Relaxed structures from a DFT study of an O vacancy near the interface of HfO2/SiO2 on Si(001)

They can include metastable forms and reference structures, such as a clean host or a free molecule. Learned potentials proposed many of the starting structures, and made any amorphous part.

A periodic cell (H4Hf33O129Si122, charge +1, net moment 1 μB), relaxed in HSE06:
288
Lattice="10.8885 0 0 0 10.8885 0 1.0762 -0.3654 37.9438" pbc="T T T"
O 2.886 2.734 0.122
O 8.324 8.106 0.189
Si 4.046 3.872 0.31
Si 9.465 9.26 0.265
Si 1.627 1.738 0.416
Si 2.015 7.068 0.382
Si 4.117 9.394 0.424
Si 7.212 6.966 0.505
Si 7.514 1.806 0.629
Si 9.183 3.574 0.627
Si 0.251 8.156 1.547
Si 2.846 0.06 1.619
Si 8.497 0.01 1.724
Si 5.677 2.798 1.684
Si 3.031 5.477 1.727
Si 5.644 8.195 1.742
Si 0.123 2.765 1.844
Si 8.321 5.39 1.809
Si 4.277 1.385 2.989
Si 9.797 6.802 3.001
Si 1.54 9.542 2.998
Si 1.568 4.164 3.07
Si 4.354 6.81 3.132
Si 7.041 9.571 3.05
Si 9.803 1.297 3.188
Si 6.939 4.118 3.174
Si 5.64 0.031 4.383
Si 2.934 2.748 4.378
Si 8.365 2.71 4.433
Si 0.224 5.496 4.439
Si 2.922 8.198 4.38
Si 8.414 8.17 4.369
Si 5.654 5.478 4.542
Si 0.27 10.843 4.494
Si 1.615 1.38 5.787
Si 6.994 1.369 5.774
Si 4.259 4.089 5.8
Si 9.743 4.097 5.769
Si 7.068 6.846 5.806
Si 1.579 6.854 5.775
Si 9.744 9.505 5.79
Si 4.293 9.55 5.759
Si 8.372 0.005 7.105
Si 0.222 2.736 7.126
Si 5.647 2.736 7.128
Si 2.919 5.481 7.127
Si 5.67 8.2 7.132
Si 2.961 0.026 7.153
Si 8.402 5.455 7.156
Si 0.215 8.166 7.154
Si 4.324 1.387 8.514
Si 9.724 1.369 8.466
Si 1.57 4.124 8.48
Si 7.007 4.089 8.487
Si 4.302 6.818 8.482
Si 9.754 6.815 8.526
Si 1.578 9.536 8.488
Si 7.036 9.557 8.493
Si 11.064 -0.014 9.815
Si 8.354 2.715 9.839
Si 2.963 2.794 9.821
Si 5.655 5.453 9.846
Si 2.959 8.189 9.845
Si 5.703 0.033 9.856
Si 11.108 5.451 9.871
Si 8.376 8.186 9.862
Si 1.57 1.388 11.054
Si 9.691 4.094 11.178
Si 1.592 6.83 11.203
Si 6.995 6.826 11.203
Si 4.362 9.544 11.183
Si 7.034 1.367 11.273
Si 4.323 4.114 11.256
Si 9.713 9.546 11.25
Si 2.976 0.097 12.382
Si 11.066 2.663 12.41
Si 5.682 2.738 12.638
Si 2.973 5.525 12.587
Si 8.348 5.475 12.551
Si 5.688 8.189 12.614
Si 11.115 8.182 12.56
Si 8.336 -0.032 12.678
Si 1.533 4.051 13.684
Si 1.678 9.616 13.722
Si 4.285 1.322 13.912
Si 9.791 1.334 13.905
Si 9.735 6.828 13.913
Si 7.021 4.135 13.998
Si 4.263 6.926 14.03
Si 7.008 9.488 14.134
Si 2.624 2.526 15.039
Si 10.938 5.189 15.043
Si 0.567 0.195 15.134
Si 8.731 2.982 15.157
Si 3.289 8.783 15.192
Si 5.101 10.407 15.212
Si 5.865 5.774 15.289
Si 8.242 7.858 15.444
O 1.571 1.401 15.582
O 9.844 4.094 15.649
O 7.065 6.776 15.751
H 0.832 5.809 16.134
O 3.042 3.345 16.382
O 8.167 2.215 16.488
O 11.209 10.259 16.536
H 5.375 -0.056 16.615
O 5.137 5.395 16.699
O 2.503 8.666 16.663
O 8.908 8.116 16.938
Si 1.294 9.374 17.499
Si 2.577 3.407 17.924
O 6.46 3.532 17.919
Si 7.861 2.727 17.985
O 10.03 5.943 17.983
O 1.06 4.009 18.062
Si 5.309 4.646 18.104
Si 9.795 7.533 18.171
O 11.234 8.266 18.199
O 2.647 1.927 18.547
O 9.213 3.502 18.478
O 3.816 4.224 18.61
Si 10.492 4.519 18.616
O 1.966 10.275 18.667
O 7.496 1.499 18.948
O 5.934 5.573 19.282
Si 2.048 0.778 19.483
O 9.037 7.78 19.621
O 11.431 1.269 19.875
O 6.656 10.093 19.974
Si 7.525 0.563 20.242
O 10.703 4.751 20.196
O 9.109 0.261 20.491
O 2.914 0.616 20.837
Si 6.364 5.196 20.793
Si 10.386 1.043 21.054
O 7.806 4.554 21.1
Si 9.195 8.006 21.215
Hf 5.983 8.801 21.274
O 5.26 4.171 21.432
O 6.348 6.668 21.498
O 7.037 1.241 21.621
O 3.236 5.785 21.678
O 10.338 8.967 21.655
Hf 9.706 4.485 21.798
O 10.036 2.43 21.899
O 4.141 8.251 21.922
O 7.832 8.56 22.021
O 9.314 6.591 22.066
O 2.824 3.177 22.161
Si 3.87 4.388 22.184
O 1.544 7.722 22.181
O 11.061 0.306 22.338
Si 3.004 7.205 22.391
O 5.423 10.256 22.574
Hf 3.103 1.063 22.735
O 11.268 4.834 23.143
Hf 0.699 9.264 23.145
Hf 7.561 6.652 23.305
O 2.598 9.993 23.282
Hf 6.562 0.86 23.5
O 4.857 1.931 23.562
O 1.581 1.85 23.732
O 3.829 4.605 23.846
O 6.448 5.032 23.814
Hf 10.431 1.567 23.94
O 8.842 4.895 23.946
O 8.396 1.994 23.992
O 5.866 7.622 24.048
O 3.337 7.214 24.068
Hf 4.437 9.203 24.119
Hf 1.83 3.858 24.163
Hf 10.426 6.077 24.695
O 11.47 7.868 24.692
O 8.723 7.476 24.758
O 10.655 10.645 24.755
O 6.198 10.173 24.898
Hf 7.488 3.629 24.975
Hf 5.018 5.935 24.983
O 3.682 0.35 25.109
O 10.996 3.089 25.254
O 6.552 1.699 25.506
O 1.363 5.506 25.455
Hf 4.518 2.207 25.681
O 2.698 3.041 25.905
O 5.585 4.035 25.915
Hf 2.15 7.319 26.049
O 3.695 8.781 26.037
O 6.693 6.317 26.302
O 3.752 6.017 26.547
O 8.603 9.811 26.513
O 9.798 6.048 26.583
Hf 6.811 -0.21 26.739
Hf 8.298 7.626 26.746
Hf 10.528 10.441 26.799
O 1.459 0.799 26.929
O 7.989 3.779 26.872
O 1.283 9.142 26.913
Hf 3.018 10.483 26.922
O 9.94 1.481 27.035
Hf 0.935 2.741 27.131
O 4.699 0.918 27.346
O 6.511 8.848 27.551
Hf 6.507 4.97 27.842
O 9.991 7.99 27.997
O 1.926 6.885 28.119
O 7.245 1.208 28.156
O 10.382 3.947 28.184
Hf 8.869 2.54 28.321
O 4.921 3.695 28.414
O 2.213 3.769 28.376
Hf 3.371 5.433 28.53
O 8.038 6.228 28.502
Hf 9.972 5.909 28.686
O 5.216 6.393 28.846
O 2.735 9.723 28.916
O 10.58 10.371 28.905
Hf 11.7 8.553 29.011
Hf 5.558 1.916 29.134
O 7.355 3.625 29.367
Hf 5.779 8.321 29.368
O 11.704 1.883 29.472
O 5.425 10.481 29.634
O 3.732 1.5 29.86
O 11.038 6.963 30.118
O 9.131 1.895 30.268
Hf 2.346 2.908 30.259
O 7.374 8.198 30.383
O 3.059 4.937 30.472
Hf 3.648 10.366 30.515
Hf 10.818 0.503 30.628
O 9.589 4.635 30.774
O 4.417 8.465 30.866
O 11.668 9.406 30.951
O 5.85 2.623 31.139
Hf 7.962 3.349 31.26
O 2.025 0.876 31.62
O 1.111 3.659 31.759
Si 10.604 4.454 32.015
Si 7.674 8.38 31.95
O 7.107 4.931 32.103
O 2.391 7.188 32.219
Hf 11.137 7.834 32.163
O 9.146 7.879 32.23
O 9.646 0.364 32.329
O 7.357 9.924 32.333
Hf 2.531 5.154 32.495
O 7.271 1.645 32.738
Si 5.643 2.168 32.686
O 11.231 5.783 32.651
O 3.312 9.874 32.69
O 4.41 1.138 32.816
O 6.476 7.56 32.764
Hf 4.05 7.926 32.934
Si 8.203 0.24 32.992
Si 2.87 0.521 32.983
O 4.723 5.904 32.951
O 9.742 3.512 33.062
Si 6.364 5.913 33.121
O 5.485 3.285 33.856
O 11.16 8.716 33.931
O 2.054 0.808 34.302
O 2.456 5.187 34.444
O 7.169 5.822 34.528
O 8.101 0.05 34.593
Si 9.966 3.384 34.739
O 3.41 7.61 34.782
O 11.491 2.832 35.063
O 8.756 2.446 35.215
O 9.263 7.422 35.238
O 3.48 2.616 35.331
O 9.602 4.858 35.265
Si 1.979 1.967 35.449
Si 5.092 2.846 35.417
Si 2.451 6.455 35.447
Si 10.746 8.123 35.371
Si 8.477 6.03 35.491
Si 7.752 1.239 35.639
O 6.145 1.58 35.557
O 11.828 6.974 35.701
O 5.451 3.843 36.641
O 10.796 9.204 36.603
O 1.902 1.263 36.897
O 2.876 5.918 36.912
O 7.876 5.972 36.989
O 8.126 0.803 37.116
H 10.694 3.603 37.213
H 5.839 9.597 37.154
O 4.103 7.905 37.886

A periodic cell (H4Hf33O129Si122), relaxed in HSE06:
288
Lattice="10.8885 0 0 0 10.8885 0 1.0762 -0.3654 37.9438" pbc="T T T"
O 2.844 2.721 0.163
O 8.321 8.112 0.213
Si 4.019 3.848 0.273
Si 9.468 9.26 0.26
Si 1.592 1.716 0.423
Si 2.006 7.056 0.373
Si 4.102 9.393 0.428
Si 7.202 6.974 0.505
Si 7.485 1.8 0.559
Si 9.162 3.571 0.617
Si 0.242 8.144 1.545
Si 2.826 0.051 1.627
Si 8.474 0.019 1.692
Si 5.661 2.786 1.653
Si 3.024 5.459 1.71
Si 5.629 8.194 1.745
Si 0.093 2.757 1.846
Si 8.301 5.383 1.806
Si 4.268 1.381 2.978
Si 9.783 6.793 2.996
Si 1.525 9.529 3
Si 7.033 9.575 3.038
Si 1.553 4.157 3.059
Si 4.336 6.799 3.122
Si 9.771 1.29 3.18
Si 6.914 4.104 3.158
Si 5.628 0.028 4.376
Si 2.92 2.741 4.369
Si 8.341 2.704 4.428
Si 0.211 5.487 4.433
Si 2.908 8.186 4.379
Si 8.4 8.168 4.36
Si 5.636 5.468 4.532
Si 0.246 10.836 4.484
Si 1.598 1.373 5.776
Si 6.977 1.363 5.774
Si 4.242 4.081 5.796
Si 9.727 4.089 5.762
Si 1.564 6.843 5.774
Si 7.053 6.838 5.795
Si 4.282 9.542 5.752
Si 9.729 9.497 5.788
Si 2.946 0.018 7.144
Si 8.357 -0.003 7.103
Si 0.208 2.728 7.119
Si 5.631 2.729 7.127
Si 8.388 5.449 7.149
Si 2.904 5.472 7.126
Si 5.658 8.192 7.126
Si 11.09 8.158 7.152
Si 4.308 1.379 8.511
Si 9.712 1.361 8.463
Si 1.555 4.115 8.479
Si 6.994 4.083 8.483
Si 4.29 6.81 8.479
Si 9.74 6.806 8.524
Si 1.567 9.529 8.484
Si 7.023 9.547 8.492
Si 11.053 -0.021 9.813
Si 8.343 2.708 9.837
Si 2.95 2.785 9.822
Si 5.644 5.446 9.845
Si 2.948 8.182 9.842
Si 5.689 0.025 9.854
Si 11.094 5.443 9.871
Si 8.363 8.177 9.862
Si 1.558 1.38 11.056
Si 9.68 4.085 11.18
Si 1.582 6.822 11.202
Si 6.984 6.816 11.205
Si 4.351 9.536 11.185
Si 9.703 9.537 11.249
Si 7.023 1.36 11.272
Si 4.312 4.107 11.256
Si 2.964 0.088 12.384
Si 11.057 2.655 12.415
Si 5.672 2.731 12.639
Si 2.964 5.519 12.588
Si 8.335 5.463 12.556
Si 5.678 8.181 12.616
Si 11.106 8.175 12.56
Si 8.327 -0.039 12.678
Si 1.528 4.043 13.688
Si 1.667 9.608 13.727
Si 4.276 1.314 13.912
Si 9.781 1.324 13.909
Si 9.728 6.818 13.911
Si 7.009 4.124 14.007
Si 4.254 6.92 14.034
Si 7.003 9.479 14.136
Si 2.62 2.521 15.047
Si 10.93 5.18 15.044
Si 0.558 0.187 15.143
Si 8.721 2.968 15.167
Si 3.281 8.778 15.199
Si 5.095 10.4 15.212
Si 5.854 5.768 15.298
Si 8.242 7.848 15.447
O 1.562 1.396 15.578
O 9.835 4.085 15.643
O 7.061 6.77 15.745
H 0.824 5.801 16.134
O 3.04 3.333 16.39
O 8.172 2.199 16.5
O 11.209 10.258 16.547
H 5.37 -0.06 16.613
O 5.127 5.406 16.71
O 2.5 8.669 16.67
O 8.913 8.1 16.935
Si 1.294 9.376 17.517
Si 2.583 3.394 17.938
O 6.471 3.545 17.892
Si 7.862 2.726 17.996
O 10.042 5.934 17.985
O 1.066 3.999 18.069
Si 5.315 4.649 18.114
Si 9.796 7.522 18.179
O 11.233 8.262 18.201
O 9.22 3.496 18.474
O 2.661 1.915 18.557
O 3.824 4.216 18.613
Si 10.499 4.512 18.634
O 1.97 10.275 18.681
O 7.471 1.514 18.964
O 5.944 5.568 19.29
Si 2.064 0.774 19.513
O 9.029 7.769 19.616
O 11.448 1.275 19.886
O 6.663 10.093 19.978
O 10.711 4.745 20.207
Si 7.531 0.562 20.253
O 9.123 0.27 20.454
Si 6.382 5.199 20.806
O 2.93 0.611 20.861
Si 10.39 1.043 21.056
O 7.822 4.547 21.092
Si 9.204 8.003 21.214
Hf 5.998 8.812 21.3
O 5.277 4.177 21.443
O 6.376 6.675 21.5
O 7.067 1.225 21.641
O 10.365 8.957 21.614
O 3.251 5.782 21.674
Hf 9.716 4.481 21.824
O 10.037 2.428 21.898
O 4.154 8.248 21.89
O 7.857 8.572 22.032
O 9.319 6.59 22.061
O 2.851 3.17 22.179
Si 3.887 4.391 22.2
O 1.56 7.72 22.164
O 11.044 0.293 22.337
Si 3.021 7.208 22.381
O 5.417 10.274 22.584
Hf 3.138 1.056 22.776
Hf 0.702 9.253 23.134
O 11.282 4.825 23.151
Hf 7.584 6.657 23.322
O 2.597 9.98 23.284
Hf 6.578 0.864 23.531
O 4.89 1.952 23.583
O 1.586 1.837 23.724
O 6.475 5.036 23.825
Hf 10.437 1.557 23.95
O 3.84 4.624 23.853
O 8.858 4.887 23.945
O 8.407 1.998 24.003
O 5.885 7.629 24.044
O 3.354 7.228 24.055
Hf 4.447 9.213 24.134
Hf 1.846 3.846 24.177
Hf 10.43 6.053 24.73
O 11.471 7.847 24.671
O 10.643 10.625 24.737
O 8.732 7.46 24.785
O 6.219 10.173 24.906
Hf 7.502 3.625 25.011
Hf 5.047 5.937 24.99
O 3.711 0.347 25.075
O 11.002 3.081 25.255
O 6.577 1.694 25.533
O 1.378 5.499 25.463
Hf 4.541 2.202 25.724
O 2.713 3.022 25.898
O 5.592 4.027 25.917
Hf 2.163 7.326 26.023
O 3.713 8.784 26.034
O 6.699 6.297 26.334
O 3.763 6.023 26.521
O 8.609 9.782 26.536
O 9.792 6.017 26.606
Hf 6.821 -0.217 26.768
Hf 8.309 7.6 26.787
Hf 10.532 10.439 26.792
O 1.46 0.785 26.866
O 7.987 3.771 26.905
O 1.287 9.127 26.885
Hf 3.025 10.483 26.919
O 9.928 1.467 27.04
Hf 0.929 2.725 27.149
O 4.696 0.9 27.353
O 6.501 8.851 27.578
Hf 6.522 4.935 27.887
O 9.985 7.94 28.03
O 1.971 6.909 28.09
O 7.25 1.174 28.192
O 10.382 3.929 28.186
O 2.22 3.807 28.33
Hf 8.876 2.507 28.386
O 4.917 3.694 28.432
Hf 3.397 5.465 28.497
O 8.035 6.185 28.55
Hf 9.966 5.865 28.744
O 5.221 6.412 28.857
O 2.778 9.738 28.887
O 10.624 10.332 28.869
Hf 0.841 8.521 28.987
Hf 5.602 1.926 29.242
O 0.882 1.895 29.349
O 7.311 3.501 29.409
Hf 5.766 8.35 29.399
O 5.418 10.528 29.681
O 3.717 1.537 29.883
O 11.084 6.928 30.108
Hf 2.329 2.951 30.188
O 9.249 1.864 30.262
O 3.002 4.999 30.415
O 7.369 8.21 30.389
Hf 3.625 10.402 30.531
Hf 10.862 0.488 30.586
O 9.625 4.595 30.782
O 4.411 8.511 30.899
O 0.884 9.351 30.896
O 5.768 2.656 31.237
Hf 7.899 3.284 31.405
O 1.894 0.862 31.575
O 1.187 3.657 31.76
Si 7.718 8.424 31.95
Si 10.662 4.455 32.006
O 7.124 4.993 32.097
Hf 11.164 7.838 32.14
O 9.176 7.853 32.197
O 9.865 0.123 32.284
O 2.437 7.218 32.25
O 7.466 9.97 32.307
Si 4.588 2.912 32.426
Hf 2.632 5.194 32.465
O 7.785 1.731 32.593
O 11.305 5.797 32.61
O 3.287 9.941 32.703
O 4.104 1.367 32.83
O 6.513 7.627 32.79
Si 8.389 0.28 32.915
O 4.747 5.993 32.919
Si 2.709 0.554 32.978
Hf 4.066 8.008 32.966
O 9.837 3.569 33.112
Si 6.396 5.974 33.114
O 5.339 3.433 33.833
O 11.197 8.698 33.927
O 1.873 0.794 34.303
O 2.49 5.206 34.42
O 8.233 0.106 34.534
O 7.178 5.865 34.536
Si 9.997 3.441 34.771
O 3.424 7.635 34.81
O 11.508 2.889 35.146
O 3.459 2.527 35.35
O 8.788 2.522 35.269
Si 5.075 2.838 35.333
O 9.626 4.916 35.302
O 9.267 7.461 35.256
O 6.18 1.627 35.449
Si 2.463 6.46 35.436
Si 10.766 8.125 35.362
Si 7.778 1.279 35.545
Si 1.942 1.935 35.467
Si 8.483 6.066 35.495
O 11.838 6.969 35.711
O 5.402 3.8 36.618
O 10.819 9.199 36.609
O 1.869 1.217 36.917
O 2.88 5.91 36.905
O 7.86 6.003 36.99
O 8.086 0.819 37.054
H 10.715 3.643 37.235
H 5.824 9.602 37.162
O 4.09 7.902 37.899
